wet-etch step in which aqueous HF2⁻ breaks the Si-O bond of Si(OH)2-O in a Si(OH)2O(SiH2O)2 ring model of strained SiO2, 1 M etchant, 3 more waters treated explicitly, associative channel
functional: LC-ωPBE-D3(BJ)/SMD//B3LYP-D4
remark: this method missed its lab check
Gibbs energy of the reactant complex relative to the separated reactants (25 °C): 18.2 kJ/mol
Gibbs energy of the first transition state relative to the separated reactants (Si-F forms, 25 °C): 48.9 kJ/mol
Gibbs energy of the intermediate relative to the separated reactants (adduct, 25 °C): 33.7 kJ/mol
Gibbs energy of the second transition state relative to the separated reactants (Si-O breaks and H transfer, 25 °C): 40.8 kJ/mol
Gibbs energy of the product complex relative to the separated reactants (25 °C): 2.3 kJ/mol

Si(111) with every top Si atom bearing a single F, etch step (*Si)3SiF + FNO(g) → (*Si)2SiF2 + *Si(NO) (FNO breaking the Si-Si back bond), surface area of 1.15 nm² per cell
functional: RPBE//r2SCAN+rVV10
remark: not checked against measurements; other bonds change too
reaction energy (from the separated reactants to the product): -1.41 eV

the reaction SiFI3* → SiFI2* + I* on Si-terminated tetragonal MoSi2(112)
functional: harmonic transition-state theory on r2SCAN+rVV10//rev-vdW-DF2
remark: the same calculation in rev-vdW-DF2 missed its lab check on barriers; an adsorbate has partly split
log10 of the forward rate constant in s⁻¹ (200 °C): 12.1
log10 of the forward rate constant in s⁻¹ (300 °C): 12.1
log10 of the forward rate constant in s⁻¹ (400 °C): 12.1

polar orthorhombic (Pca21) Hf0.5Zr0.5O2 with Ti on 6.25% of the cation sites, (111) film at 0% biaxial strain, one quasi-random Hf15Zr15Ti2O64 cell, lowest unconstrained path found for polarization reversal in 32 formula units
functional: HSE06 on r2SCAN+rVV10 geometries
remark: not checked against measurements
switching barrier: 40.7 meV per formula unit

SiH3(NEt2) adsorbed on bare Mo(110), coverage 0.89 per nm², reacted: split into SiC4H11N (on Mo) and 2 × H (on Mo), 1 Si-H and 1 C-H bonds opened
functional: vdW-DF2
remark: the same calculation in r2SCAN+rVV10 missed its lab check; other products may be lower
reactive adsorption energy from the gas (negative if exothermic): -2.06 eV

La-doped wurtzite AlN (25% of cations replaced), dopants in full columns along [0001], fully relaxed Al36La12N48 supercell
functional: r2SCAN+rVV10
mean Bader charge of Al: 2.47 e
mean Bader charge of La: 1.82 e
mean Bader charge of N: -2.31 e

amorphous In-Ga-Zn oxide (In:Ga:Zn = 1:3:2), In atom (bonded to 6 O at 2.11 to 2.41 Å), defect-free, quenched sample 5
functional: r2SCAN with semicore states
remark: such values missed their lab check, which had only other elements; a learned potential made the glass
quadrupole coupling C_Q of ¹¹⁵In: 236 MHz

F interstitial in amorphous In-Ga-O (In:Ga = 1:5), fluoride site at q = -1, bond lengths F–Ga 1.95 Å and F–In 2.16 Å, EF at the CBM, referenced to ½F2
functional: HSE06 (relaxed in HSE06)
remark: a learned potential made the glass; not checked against measurements; one site in one model
formation energy (charge -1): -3.77 eV

α-cristobalite SiO2(101) surface with 4.9 single silanol groups per nm², C atom (in C13H17Hf; bonded to 3 C and Hf; one of 2 alike) of the adsorbed product of the step O-H* + Hf(MeCp)2Me(OMe) → O-Hf(MeCp)2Me* + MeOH, at a coverage of 0.61/nm²
functional: r2SCAN ΔSCF on r2SCAN+rVV10 geometries
remark: its lab check passed, but had no case like this; the product may have lower forms
core-level C 1s binding energy (from the vacuum level of the adsorbate-free surface, calibrated to one measured line): 290.24 eV

5-layer stack of MoS2 in AbA BcB AbA BaB CbC stacking, site letters run upward through the stack, cations lowercase and anions uppercase
functional: HSE06 on r2SCAN+rVV10 geometries
remark: not checked against measurements
conduction band minimum relative to the vacuum above (at K): -4.214 eV
share of the conduction band minimum on layer 1 from the bottom: 0.00 %
share of the conduction band minimum on layer 2 from the bottom: 0.00 %
share of the conduction band minimum on layer 3 from the bottom: 0.00 %
share of the conduction band minimum on layer 4 from the bottom: 0.00 %
share of the conduction band minimum on layer 5 from the bottom: 100 %

a-In–Ga–Zn–O with cation ratio In:Ga:Zn = 10:1:1, In atom (neighbours O at 2.00, 2.10, 2.12 and 2.21 Å; H at 1.96 Å; nearest metal In at 3.05 Å; 1.96 Å from the defect) at an O vacancy holding one H (charge +1; as H on metal; the missing O was bonded to 4 In; nearest metals In at 2.2 Å, In at 2.2 Å, In at 2.3 Å, In at 2.3 Å and In at 3.4 Å)
functional: LAK on r2SCAN geometries
remark: such values missed their lab check, which had only other elements; a learned potential made the glass
quadrupole coupling C_Q of ¹¹⁵In: 213 MHz
field-gradient asymmetry η: 0.69

surface-bound SiH on the Ni-terminated (100) plane of delta-phase Ni2Si (unit-cell axes b < a < c), in-plane cell area 1.05 nm²
functional: RPBE//rev-vdW-DF2
remark: not checked against measurements
mean formation energy per adsorbate (1.0 per nm², against SiH4(g) and H2(g)): -0.64 eV
mean formation energy per adsorbate (7.6 per nm², against SiH4(g) and H2(g)): -0.65 eV
mean formation energy per adsorbate (9.6 per nm², against SiH4(g) and H2(g)): -0.55 eV
mean formation energy per adsorbate (11.5 per nm², against SiH4(g) and H2(g)): -0.45 eV

Al6Re (space group Cmcm, orthorhombic), interstitial Al
functional: r2SCAN + transition-state theory with r2SCAN vibrations
remark: this method missed its lab check on diffusion in compounds
log10 of the defect's own diffusion coefficient in cm²/s at 300 °C (along c): -6.2

gaseous GaHF2, name: difluorohydridogallium
functional: ωB97M-V without VV10//ωB97X-D3(BJ)
dipole moment: 2.69 D

isolated slab with 16 metal-atom layers built from bulk ferroelectric Pca21 Hf0.5Zr0.5O2 in the (101) orientation, polar axis along c, alternating Hf and Zr planes, clean surfaces
functional: PBEsol on r2SCAN+rVV10 geometries
remark: not checked against measurements; unsure, as the film's gap is nearly or fully closed in r2SCAN+rVV10; it may have no barrier to the lower form; only metastable
vacuum level at the polarization's positive face minus that at its negative face: -4.26 eV

gas-phase reaction MoO2Br2 + Si(NH2)(OSiH3)3 → MoO(NHSi(OSiH3)3)(OH)Br2, second reactant: a molecular model of an amino group on oxide; surface modeled: silicon oxynitride
functional: transition-state theory with Eckart tunneling on r2SCAN-D4//ωB97X-D3(BJ)
remark: not checked against measurements; another of the model's groups binds in the highest saddle, which may lie too low
log10 of the rate constant in cm³ molecule⁻¹ s⁻¹ (100 °C, high-pressure limit): -28.4
log10 of the rate constant in cm³ molecule⁻¹ s⁻¹ (200 °C, high-pressure limit): -26.2
log10 of the rate constant in cm³ molecule⁻¹ s⁻¹ (300 °C, high-pressure limit): -24.8
log10 of the rate constant in cm³ molecule⁻¹ s⁻¹ (400 °C, high-pressure limit): -23.7

hydroxylated α-Al2O3(0001) (15.3 bridging OH/nm²), band of the O-H stretch of hydrogen-bonded OH bonded to two Al (the higher in wavenumber of 2 such; one mode per cell) at the reacting site after the step O-H* + SiMe3(NMe2) → O-SiMe3* + HNMe2, in-plane cell area of 1.4 nm²
functional: PBEsol
remark: not checked against measurements; the product may have lower forms
infrared intensity (per cell, field normal to the surface): 0.3 km/mol

reaction Ru(C6H6)(chd)(g) + 5/2 (CH3)3CNH2(g) → Ru(s) + 39/4 C2H4(g) + 5/2 HCN(g), chd: 1,3-cyclohexadiene
functional: ωB97M(2) with measured sublimation enthalpies
remark: the same calculation in ωB97M-V missed its lab check
reaction enthalpy at 298 K: 10.10 eV

the gas-phase dissociative ionization e⁻ + RuCl3(NH2) → RuCl2(NH2) + Cl⁺ + 2 e⁻
functional: CCSD(T)//ωB97X-D3(BJ)
remark: not checked against measurements; some of this molecule's thresholds have a large triples correction
thermochemical threshold energy at 0 K: 15.58 eV

isolated neutral P–Ti atom pair, lowest-energy electronic solution found
functional: scalar-relativistic r2SCAN
highest occupied orbital energy (0.45 Å apart): -3.10 eV
highest occupied orbital energy (0.5 Å apart): -3.64 eV
highest occupied orbital energy (0.6 Å apart): -4.82 eV
highest occupied orbital energy (0.7 Å apart): -4.52 eV
highest occupied orbital energy (0.8 Å apart): -3.77 eV
highest occupied orbital energy (0.9 Å apart): -3.40 eV

clean Cu(100) surface after addition of 3.9 Cl/nm², recoil ejection of Cl from the surface, single recoil event of 3.758 eV, outermost Cl knocked outward at 0° to the surface normal, 4 Cl-Cu bonds to the substrate, 1.01 nm² supercell at 0 K
functional: r2SCAN molecular dynamics
remark: the fragment may still share charge with the slab where its flight was stopped
greatest force pulling the Cl back: 1.64 eV/Å
rise of the Cl at the greatest force: 0.76 Å
angle of its flight from the normal (as the Cl comes clear): 0 degrees
kinetic energy of its lateral motion (as the Cl comes clear): 0.00 eV
kinetic energy of the slab (as the Cl comes clear): 0.05 eV
largest displacement in the slab (as the Cl comes clear): 0.14 Å

wurtzite GaN with Ca on 16.7% of the cation sites and Ti on 16.7% of the cation sites, stress-free, one quasi-random Ga32Ca8Ti8N48 cell
functional: r2SCAN+rVV10
effective coordination number of N: 3.5
mean bond length of N: 1.962 Å

4H-SiC (space group P63mc), Cl on C's site next to a vacancy of Si, 4H polytype, charge +1, spin 1, on the hexagonal site of Si and the quasi-cubic site of C, about Cs symmetry, nucleus: Cl with 3 Si at 2.26 to 2.29 Å, part of the defect, 3.05 Å from the atom with the most spin
functional: HSE06
remark: the isotropic part lacks core polarization; in a test radical the isotropic part was over 25% off the all-electron value
isotropic ³⁵Cl hyperfine coupling a: -9.60 MHz
axial ³⁵Cl hyperfine coupling b (A∥ = a + 2b): -0.14 MHz

gas-phase reaction Ge2H6 + HF → GeH2(GeH3)F + H2
functional: PBE0-D3(BJ)
reaction enthalpy at 298 K: -28.7 kJ/mol
reaction entropy at 298 K and 1 bar: -6 J/(mol K)